{"formula": "Li6FeCl8 Suzuki phase", "xc": "AM05", "remark": "doubtful: the average over energy may be far from the value at the Fermi level itself, and can even change the other way", "density of states within about 0.4 eV of the Fermi level [states/eV per atom]": 0.279}
{"formula": "ScCu5Sn2", "sg": "P4/mmm", "xc": "DFT-LDA", "density of states within about 0.4 eV of the Fermi level [states/eV per atom]": 0.325}
{"formula": "LaAu5Ga2Sn", "sg": "P4/mmm", "xc": "DFT-LDA", "density of states within about 0.4 eV of the Fermi level [states/eV per atom]": 0.397}
{"formula": "Au9Ag2Sn", "sg": "P4/mmm", "case": "neutral Ag-on-Au antisite (site 3 of 4), 24-atom cell", "xc": "DFT (PBEsol)", "density of states within about 0.4 eV of the Fermi level [states/eV per atom]": 0.338}
{"formula": "SnZn2HgS4", "sg": "P-42m", "xc": "DFT (PBEsol)", "density of states within about 0.4 eV of the Fermi level [states/eV per atom]": 0.105, "highest zone-centre vibration of the computed cell [cm⁻¹]": 287.7}
{"formula": "Ta7Mo", "sg": "Pmmm", "case": "neutral Mo-on-Ta antisite defect (site 4 of 5), 32-atom cell", "xc": "HSE12s", "density of states within about 0.4 eV of the Fermi level [states/eV per atom]": 0.934}
{"formula": "Ga3Se4", "sg": "P-43m", "case": "neutral C interstitial, 28-atom cell", "xc": "DFT (PBEsol)", "density of states within about 0.4 eV of the Fermi level [states/eV per atom]": 0.258}
{"formula": "Rh4Zn3Sb", "sg": "I4/mmm", "xc": "r²SCAN+rVV10", "density of states within about 0.4 eV of the Fermi level [states/eV per atom]": 0.246}
{"formula": "Ta2WMoC4", "sg": "P3m1", "xc": "HSEsol", "density of states within about 0.4 eV of the Fermi level [states/eV per atom]": 0.353}
{"formula": "NbPtSi", "sg": "Pnma", "xc": "HSE06 hybrid DFT", "density of states within about 0.4 eV of the Fermi level [states/eV per atom]": 0.417}
{"formula": "Hf2STe3", "sg": "C2/m", "case": "neutral Hf-on-Te antisite defect (site 2 of 3), 36-atom cell", "xc": "rVV10", "density of states within about 0.4 eV of the Fermi level [states/eV per atom]": 0.380}
{"formula": "MnFe2Si", "sg": "Fm-3m", "case": "In substituting for Fe, 25% In", "xc": "TM", "density of states within about 0.4 eV of the Fermi level [states/eV per atom]": 0.855, "spin polarisation near the Fermi level [%]": 3.30, "net spin moment of the cell [μB]": 7.764, "largest spin moment on one atom [μB]": 2.929}
{"formula": "Ba2AuCu3As4", "sg": "P-4m2", "xc": "r2SCAN meta-GGA", "density of states within about 0.4 eV of the Fermi level [states/eV per atom]": 0.367}
{"formula": "InGa3N2As2", "sg": "Pm", "case": "Sn substituting for As (next to 3 Ga and 1 In), 1 in 8", "xc": "BEEF-vdW", "density of states within about 0.4 eV of the Fermi level [states/eV per atom]": 0.138}
{"formula": "Y8Sn5Bi", "sg": "I-4", "case": "neutral Sn vacancy (site 2 of 2), 28-atom cell", "xc": "v2-sregTM", "density of states within about 0.4 eV of the Fermi level [states/eV per atom]": 0.818}
{"formula": "MnCr2GeTe6", "sg": "R3", "case": "Pb incorporated on the Cr sublattice (site 1 of 2), 1 in 6", "xc": "DFT (PBEsol)", "density of states within about 0.4 eV of the Fermi level [states/eV per atom]": 0.464, "spin polarisation near the Fermi level [%]": 25.66, "net spin moment of the cell [μB]": 23.34, "largest spin moment on one atom [μB]": 3.369}